First-principles data

Compound, Symmetry, Functional, Elastic shear modulus [GPa], Elastic modulus [GPa]
NiO2 (nickel dioxide), "R-3m, rhombohedral", r2SCAN+U, 44, 108
hexagonal Sb2Te, P-3m1, r2SCAN+D4, 25, 61
CaTiCl6, "R-3, rhombohedral", r2SCAN+rVV10, 16, 39
Re3H, "P-3m1, trigonal", r²SCAN, 201, 510
WMoSeS3, "P3m1, trigonal", r2SCAN+rVV10, 40, 98
hexagonal Laves phase MoBe2, -, PBEsol, 158, 377
KTlTe, "Pnma, orthorhombic", r2SCAN+rVV10, 7, 17
K2Cu3(SeO3)4, P-1, r2SCAN+U, 18, 44